Relaxed structures from a DFT study of Sn on In's site at the P core of the 30° Shockley partial in InP (F-43m)

They can include metastable forms and reference structures, such as a clean host or a free molecule. Learned potentials proposed many of the starting structures, and made any amorphous part.

The defect in the dipole's cell (In287P288Sn, charge -1), relaxed in r2SCAN:
576
Lattice="22.3452 -20.4671 0.9988 21.172 20.4671 -0.9253 0 0 16.707" pbc="T T T"
P 13.005 9.791 -0.408
In 29.913 10.575 -0.373
In 27.54 7.204 -0.256
P 27.499 9.752 -0.251
In 15.434 10.631 -0.276
P 17.896 6.391 -0.23
P 25.134 6.361 -0.196
In 20.316 7.228 -0.193
P 20.282 9.782 -0.207
In 22.697 10.627 -0.202
P 15.464 13.192 -0.249
P 22.689 13.183 -0.162
In 17.887 14.042 -0.17
In 25.096 14.033 -0.195
In 25.216 3.81 -0.137
P 17.965 16.599 -0.076
P 25.128 16.589 -0.112
In 20.389 17.468 -0.054
In 22.94 0.41 0.02
In 15.868 0.452 0.026
P 13.535 -0.465 0.133
In 13.63 -3.023 0.232
In 27.999 -2.979 0.232
P 30.53 -7.228 0.39
P 11.306 -3.988 0.413
P 32.977 -3.74 0.367
In 32.949 -6.319 0.482
P 8.589 -7.375 0.59
In 6.348 -3.007 0.749
In 35.418 -2.926 0.849
P 6.394 -0.441 0.868
In 4.063 0.467 0.995
P 42.964 -0.44 1.102
In 40.57 0.425 1.168
P 4.408 3.004 1.248
P 35.622 -0.395 1.28
In 6.86 3.836 1.308
P 6.922 6.394 1.421
In 35.926 3.892 1.518
Sn 10.555 -6.099 1.595
P 9.968 -0.625 1.626
P 35.966 6.441 1.554
In 9.361 7.206 1.615
P 11.895 2.921 1.714
P 33.523 3.125 1.688
In 31.149 7.29 1.703
P 31.133 9.833 1.729
In 11.795 10.674 1.662
In 14.303 3.825 1.839
P 14.244 6.384 1.76
P 28.764 6.383 1.827
In 16.669 7.228 1.849
P 16.652 9.786 1.823
In 26.305 10.617 1.843
P 19.184 2.973 1.95
In 28.829 3.826 1.888
P 21.521 6.372 1.903
In 23.933 7.217 1.893
P 23.895 9.771 1.885
In 19.073 10.632 1.881
P 19.086 13.19 1.921
P 26.238 13.17 1.904
In 21.501 14.043 1.938
P 31.265 -0.453 1.977
P 26.429 2.967 1.956
In 21.596 3.818 1.966
P 21.565 16.601 2.032
In 23.979 17.464 2.005
P 24.178 -0.443 2.106
In 12.242 0.403 2.134
In 19.348 0.422 2.129
In 26.578 0.414 2.069
P 16.95 -0.429 2.177
P 19.53 -17.483 2.298
In 21.936 -16.619 2.251
P 22.006 -14.061 2.335
In 24.421 -13.21 2.341
In 21.993 -6.395 2.336
P 21.934 -3.839 2.259
In 17.103 -2.987 2.293
In 24.345 -2.994 2.267
In 33.511 0.661 2.332
In 17.196 -13.19 2.396
P 24.446 -10.651 2.37
P 17.202 -10.638 2.424
In 19.606 -9.791 2.373
In 26.865 -9.806 2.415
P 19.584 -7.236 2.351
P 26.858 -7.247 2.382
In 14.806 -6.409 2.4
P 14.712 -3.848 2.391
P 29.235 -3.838 2.354
In 31.654 -2.949 2.392
In 12.398 -9.867 2.535
In 29.279 -6.395 2.458
In 9.985 -3.118 2.464
P 31.728 -10.684 2.559
P 34.162 -7.218 2.598
P 12.466 -7.339 2.7
In 7.46 -6.453 2.724
In 36.597 -6.398 2.828
P 7.55 -3.883 2.784
In 7.829 0.435 2.797
P 36.659 -3.84 2.92
In 39.106 -3.008 3.019
P 2.977 -0.441 3.104
P 39.372 -0.46 3.238
In 0.59 0.434 3.163
In 36.982 0.376 3.35
P 8.132 2.936 3.381
P 37.099 2.959 3.57
In 10.592 3.723 3.741
P 10.585 6.309 3.725
In 34.78 7.263 3.672
In 32.382 3.986 3.805
P 32.347 6.512 3.795
In 13.001 7.213 3.831
P 13.005 9.787 3.77
In 29.925 10.665 3.834
P 17.886 6.372 3.949
In 27.558 7.236 3.916
P 27.523 9.79 3.92
In 15.43 10.636 3.902
P 15.452 13.199 3.929
P 15.527 2.97 3.965
P 30.037 2.966 3.964
In 17.953 3.815 4.023
In 25.219 3.821 4.036
P 25.152 6.377 3.978
In 20.306 7.219 3.986
P 20.281 9.777 3.971
In 22.697 10.629 3.978
P 22.688 13.188 4.026
In 17.878 14.041 4.012
In 25.091 14.05 4.005
In 30.125 0.388 4.106
P 22.816 2.969 4.061
P 17.943 16.599 4.114
P 25.18 16.612 4.072
In 20.365 17.463 4.129
P 27.734 -0.452 4.196
P 20.584 -0.439 4.204
In 15.661 0.422 4.226
In 22.977 0.417 4.186
P 23.132 -17.475 4.337
In 25.552 -16.612 4.342
In 20.722 -2.992 4.342
In 18.317 -16.627 4.396
P 25.629 -14.055 4.434
In 20.795 -13.208 4.428
P 23.211 -7.244 4.432
P 18.325 -3.844 4.374
P 25.567 -3.847 4.375
In 27.986 -2.994 4.417
P 13.225 -0.436 4.359
P 18.388 -14.065 4.471
In 28.053 -13.207 4.501
P 20.813 -10.649 4.459
P 28.092 -10.645 4.515
In 15.996 -9.795 4.521
In 23.226 -9.801 4.455
P 15.984 -7.243 4.512
In 18.384 -6.4 4.451
In 25.628 -6.403 4.459
P 32.992 -3.728 4.541
In 13.476 -2.991 4.468
P 13.602 -10.667 4.627
In 30.519 -9.795 4.627
P 30.534 -7.222 4.566
In 11.122 -6.36 4.724
In 32.953 -6.311 4.657
P 11.063 -3.753 4.71
P 8.715 -7.256 4.802
In 6.427 -2.997 4.901
In 35.459 -2.968 5.02
P 6.741 -0.435 4.995
In 4.298 0.426 5.138
In 33.597 0.653 5.13
P 42.884 -0.444 5.293
In 40.495 0.428 5.372
P 4.445 2.983 5.414
P 35.844 -0.471 5.484
In 6.883 3.82 5.465
P 6.933 6.383 5.584
In 35.956 3.891 5.68
P 35.982 6.437 5.747
In 9.365 7.206 5.783
In 11.794 10.675 5.837
P 11.839 2.882 5.921
P 33.567 3.102 5.862
P 14.228 6.357 5.942
In 31.144 7.299 5.901
P 31.129 9.84 5.912
In 14.271 3.79 6.028
In 28.817 3.834 6.03
P 28.759 6.392 6.001
In 16.656 7.213 6.024
P 16.646 9.775 5.997
In 26.313 10.622 6.018
P 19.191 2.973 6.123
P 26.42 2.97 6.13
In 21.603 3.819 6.142
P 21.527 6.374 6.078
In 23.94 7.22 6.067
P 23.902 9.776 6.061
In 19.068 10.624 6.057
P 19.082 13.183 6.097
P 26.288 13.176 6.071
In 21.495 14.043 6.119
P 31.473 -0.382 6.181
P 21.568 16.602 6.199
In 23.979 17.477 6.166
P 16.968 -0.441 6.275
P 24.151 -0.446 6.299
In 19.361 0.421 6.264
In 26.541 0.416 6.27
In 21.922 -16.615 6.43
P 21.93 -3.84 6.445
In 17.104 -2.996 6.449
In 24.34 -2.996 6.449
P 19.513 -17.481 6.475
P 22 -14.058 6.512
In 24.414 -13.2 6.519
P 24.447 -10.642 6.546
P 19.591 -7.239 6.544
In 21.998 -6.396 6.52
P 14.715 -3.862 6.526
P 29.263 -3.816 6.527
In 17.208 -13.187 6.574
P 17.203 -10.634 6.607
In 19.61 -9.794 6.555
In 26.868 -9.797 6.595
P 26.868 -7.236 6.559
In 14.756 -6.419 6.6
In 29.291 -6.378 6.634
In 31.684 -2.905 6.568
In 12.102 0.392 6.558
P 31.729 -10.686 6.733
In 12.379 -9.825 6.708
P 12.361 -7.281 6.756
P 34.159 -7.218 6.775
In 7.523 -6.458 6.91
In 9.931 -3.094 6.922
In 36.593 -6.402 7.017
P 7.528 -3.904 6.993
P 36.647 -3.845 7.127
In 39.086 -2.993 7.208
P 3.007 -0.426 7.192
In 7.682 0.447 7.23
In 0.612 0.436 7.279
P 39.313 -0.442 7.462
In 36.921 0.455 7.607
P 8.09 2.969 7.582
P 9.931 -0.624 7.751
P 37.101 3.008 7.767
In 34.765 7.283 7.846
In 10.562 3.741 7.939
P 10.575 6.322 7.904
P 13.003 9.789 7.946
In 32.368 3.906 7.953
P 32.355 6.458 7.962
In 12.995 7.216 8.008
In 29.916 10.645 8.017
P 15.555 2.972 8.138
P 30.001 3.002 8.129
P 17.895 6.386 8.124
In 27.553 7.222 8.099
P 20.284 9.781 8.147
P 27.516 9.778 8.1
In 15.432 10.63 8.078
P 15.459 13.191 8.106
In 30.181 0.456 8.21
P 22.814 2.967 8.242
In 17.967 3.832 8.194
In 25.221 3.819 8.217
P 25.145 6.374 8.158
In 20.314 7.225 8.161
In 22.699 10.628 8.153
P 22.694 13.185 8.197
In 17.882 14.042 8.185
In 25.104 14.034 8.169
P 25.13 16.591 8.244
P 27.788 -0.434 8.342
P 17.962 16.599 8.279
In 20.386 17.47 8.303
P 20.537 -0.434 8.389
In 15.857 0.435 8.382
In 22.941 0.413 8.374
P 23.139 -17.475 8.502
In 25.561 -16.615 8.501
P 25.583 -3.838 8.548
In 20.703 -2.987 8.519
P 13.521 -0.487 8.489
In 18.33 -16.617 8.583
P 25.633 -14.057 8.599
In 20.8 -13.205 8.61
P 20.82 -10.648 8.638
In 23.232 -9.799 8.634
P 23.221 -7.242 8.611
In 18.364 -6.394 8.627
In 25.636 -6.395 8.636
P 18.299 -3.835 8.554
In 13.549 -3.047 8.64
In 28.001 -2.978 8.585
P 18.394 -14.058 8.653
In 28.06 -13.221 8.668
P 28.092 -10.655 8.689
In 15.985 -9.795 8.703
P 15.959 -7.239 8.696
P 30.53 -7.228 8.743
P 32.977 -3.741 8.721
P 13.577 -10.631 8.806
In 30.518 -9.801 8.802
In 32.949 -6.32 8.835
P 11.225 -4.055 8.847
In 11.182 -6.573 8.891
P 8.737 -7.282 8.978
In 6.352 -3.011 9.089
In 35.418 -2.927 9.203
P 6.396 -0.444 9.227
In 4.064 0.467 9.35
P 42.964 -0.439 9.456
In 40.57 0.425 9.522
P 35.622 -0.397 9.633
P 4.408 3.004 9.601
In 6.861 3.833 9.662
P 6.922 6.391 9.775
In 35.927 3.896 9.877
P 35.967 6.446 9.923
P 9.976 -0.641 9.994
P 33.525 3.124 10.04
In 9.36 7.206 9.968
In 11.794 10.673 10.016
P 11.892 2.919 10.068
P 14.243 6.381 10.114
In 31.151 7.296 10.056
P 31.137 9.838 10.088
In 14.302 3.822 10.194
In 28.831 3.831 10.242
P 28.766 6.389 10.182
In 16.668 7.226 10.202
In 23.94 7.224 10.247
P 16.652 9.785 10.176
P 23.906 9.781 10.238
In 19.073 10.631 10.234
In 26.317 10.63 10.197
P 26.31 13.186 10.238
P 31.266 -0.453 10.331
P 19.185 2.974 10.303
P 26.431 2.971 10.309
In 21.598 3.821 10.319
P 21.527 6.377 10.256
P 19.084 13.19 10.274
In 21.498 14.044 10.291
In 26.579 0.417 10.422
P 21.566 16.602 10.386
In 23.981 17.467 10.359
P 16.948 -0.43 10.533
P 24.179 -0.441 10.459
In 12.246 0.404 10.495
In 19.346 0.423 10.483
In 21.937 -16.619 10.605
P 21.939 -3.839 10.607
In 17.099 -2.988 10.646
In 24.349 -2.992 10.618
P 19.531 -17.483 10.652
P 22.008 -14.062 10.689
In 24.422 -13.211 10.695
P 24.447 -10.652 10.724
In 19.608 -9.794 10.727
P 19.585 -7.239 10.711
P 26.86 -7.247 10.736
In 21.994 -6.395 10.69
P 29.235 -3.838 10.708
In 31.654 -2.949 10.746
In 33.511 0.66 10.686
In 17.199 -13.19 10.751
P 17.203 -10.639 10.78
In 26.866 -9.806 10.769
In 14.752 -6.417 10.804
In 29.281 -6.395 10.811
P 14.709 -3.854 10.755
In 9.972 -3.116 10.835
P 31.727 -10.685 10.913
In 12.388 -9.811 10.934
P 12.358 -7.265 11.009
P 34.16 -7.219 10.952
In 7.549 -6.437 11.078
P 7.56 -3.883 11.131
In 36.594 -6.399 11.182
In 7.829 0.425 11.159
P 36.658 -3.84 11.274
In 39.104 -3.008 11.373
P 2.975 -0.438 11.457
In 0.587 0.435 11.517
P 39.372 -0.46 11.591
In 36.982 0.375 11.703
P 8.136 2.929 11.733
P 37.101 2.957 11.924
In 34.772 7.3 12.03
In 10.594 3.723 12.097
P 10.584 6.309 12.079
P 32.351 6.511 12.143
P 13.004 9.787 12.123
In 32.386 3.987 12.156
In 13 7.213 12.184
In 29.932 10.666 12.196
P 15.528 2.968 12.319
P 30.039 2.969 12.316
P 17.887 6.373 12.302
P 25.156 6.381 12.332
In 20.307 7.221 12.338
In 27.563 7.241 12.274
P 20.285 9.779 12.323
P 27.528 9.795 12.276
In 15.43 10.637 12.254
In 22.701 10.631 12.33
P 15.451 13.199 12.282
In 25.113 14.048 12.333
P 22.819 2.972 12.414
In 17.954 3.815 12.376
In 25.221 3.825 12.39
P 22.703 13.191 12.366
In 17.876 14.042 12.365
P 25.192 16.611 12.418
P 27.735 -0.451 12.548
In 22.979 0.42 12.538
In 30.125 0.391 12.458
P 17.943 16.599 12.467
In 20.364 17.464 12.481
P 20.587 -0.438 12.556
In 15.663 0.42 12.587
P 23.132 -17.474 12.692
In 18.318 -16.627 12.749
In 25.552 -16.613 12.697
P 18.338 -3.843 12.715
P 25.568 -3.846 12.728
In 20.732 -2.991 12.69
P 13.226 -0.437 12.718
P 18.391 -14.066 12.825
P 25.63 -14.055 12.788
In 20.796 -13.209 12.782
P 20.815 -10.65 12.813
In 23.227 -9.801 12.808
P 23.214 -7.244 12.783
In 18.367 -6.399 12.802
In 25.631 -6.401 12.812
In 13.476 -2.993 12.829
In 27.987 -2.993 12.77
In 28.054 -13.208 12.854
P 28.092 -10.645 12.869
In 15.991 -9.792 12.875
P 15.97 -7.244 12.88
P 30.534 -7.222 12.92
P 32.991 -3.729 12.895
P 13.59 -10.628 13.008
In 30.519 -9.795 12.981
In 32.952 -6.311 13.011
P 11.066 -3.793 13.026
P 8.768 -7.251 13.137
In 11.199 -6.407 13.161
In 6.441 -3.005 13.267
In 35.458 -2.968 13.374
P 6.738 -0.441 13.351
In 4.296 0.425 13.492
In 33.597 0.654 13.484
P 42.882 -0.443 13.646
In 40.493 0.429 13.726
P 35.844 -0.472 13.837
P 4.447 2.982 13.767
In 6.885 3.818 13.818
P 6.933 6.381 13.937
In 35.954 3.895 14.028
P 35.983 6.439 14.089
In 9.365 7.206 14.137
P 33.567 3.103 14.216
In 31.156 7.307 14.247
P 31.168 9.84 14.249
In 11.794 10.675 14.191
P 11.842 2.888 14.275
P 14.23 6.361 14.295
P 16.647 9.777 14.349
In 14.274 3.795 14.38
In 28.82 3.838 14.382
P 21.527 6.376 14.43
P 28.767 6.395 14.355
In 16.657 7.216 14.377
In 23.939 7.221 14.419
P 23.902 9.777 14.414
In 19.07 10.625 14.408
In 26.315 10.622 14.374
P 19.088 13.184 14.445
P 26.285 13.177 14.41
P 31.472 -0.381 14.533
P 19.193 2.976 14.476
P 26.423 2.971 14.482
In 21.605 3.821 14.494
In 21.502 14.043 14.461
P 21.572 16.602 14.548
In 23.984 17.475 14.513
P 16.975 -0.44 14.63
In 19.365 0.424 14.617
In 26.542 0.417 14.622
P 24.152 -0.445 14.652
P 19.513 -17.48 14.829
In 21.922 -16.615 14.784
P 14.756 -3.886 14.844
P 21.931 -3.839 14.798
In 17.123 -2.999 14.788
In 24.341 -2.995 14.802
P 22 -14.057 14.866
In 17.208 -13.183 14.926
In 24.414 -13.199 14.873
P 24.447 -10.642 14.9
In 19.607 -9.794 14.906
In 26.868 -9.796 14.948
P 19.594 -7.238 14.886
P 26.868 -7.236 14.913
In 14.636 -6.463 14.939
In 21.999 -6.395 14.868
P 29.262 -3.815 14.881
In 31.683 -2.905 14.921
In 12.103 0.398 14.913
P 17.202 -10.633 14.96
In 29.291 -6.378 14.988
P 31.729 -10.685 15.087
In 12.377 -9.643 15.065
P 34.16 -7.218 15.129
In 7.52 -6.455 15.206
In 9.937 -3.099 15.23
P 12.243 -7.138 15.332
In 36.593 -6.401 15.371
P 7.535 -3.907 15.358
P 36.647 -3.845 15.481
P 3.005 -0.428 15.544
In 39.086 -2.993 15.562
In 0.611 0.435 15.632
In 7.684 0.45 15.581
P 39.312 -0.442 15.816
P 8.091 2.972 15.936
In 36.921 0.455 15.959
P 9.931 -0.625 16.091
P 37.1 3.009 16.115
In 34.763 7.288 16.18
In 10.563 3.743 16.294
In 32.367 3.907 16.306
P 10.576 6.324 16.258
P 32.356 6.457 16.314
In 12.997 7.218 16.361
P 15.561 2.985 16.49
P 30.001 3.001 16.481
In 17.973 3.84 16.547
In 30.18 0.455 16.563
P 22.81 2.962 16.595
P 20.538 -0.435 16.742
P 27.787 -0.435 16.695
P 23.139 -17.475 16.856
In 18.329 -16.616 16.936
In 25.562 -16.615 16.854
P 18.302 -3.834 16.906
P 25.581 -3.838 16.903
In 20.704 -2.988 16.873
P 18.393 -14.057 17.006
P 25.633 -14.057 16.952
In 20.798 -13.204 16.963
In 28.06 -13.221 17.02
P 28.092 -10.655 17.043
P 20.819 -10.646 16.991
In 23.23 -9.798 16.987
P 15.971 -7.237 17.001
P 23.219 -7.24 16.962
In 18.366 -6.393 16.964
In 25.635 -6.395 16.989
P 13.575 -10.633 17.112
In 15.98 -9.789 17.057
In 30.518 -9.801 17.156
